Within DFT-r2SCAN, CsFeO2 [I-42d] is found to have a net magnetization of 0.00 μ_B/atom.